DFT results

HSE06 hybrid DFT run on SnAl₂Se₄ [No. 5] finished: computed VBM–CBM gap = 1.32 eV
HSE06 hybrid DFT run on SiPoO₄ [No. 141] finished: computed VBM–CBM gap = 5.13 eV
DD-RSH-CAM with spin-orbit coupling run on BeTe [F-43m] finished: computed VBM–CBM gap = 2.61 eV; vs lab value: band gap = 2.8 eV (zinc blende, 300 K, indirect, optical reflection)
HSE06 hybrid DFT run on BeCd₄Te₅ [No. 44] finished: computed VBM–CBM gap = 1.78 eV
DD-r2SCANH with spin-orbit coupling run on calcium diiodide [No. 164] finished: computed VBM–CBM gap = 5.42 eV; vs lab value: band gap = 6.0 eV
r2SCAN meta-GGA run on Al₄NdLa [No. 191] (remark: 4f levels left out) finished: computed VBM–CBM gap = 0.00 eV
r2SCAN+rVV10 run on ThCr2Si2-type Rh₂BaAs₂ finished: computed VBM–CBM gap = 0.00 eV
HSE06 hybrid DFT run on barium diiodide [No. 225] finished: computed VBM–CBM gap = 4.51 eV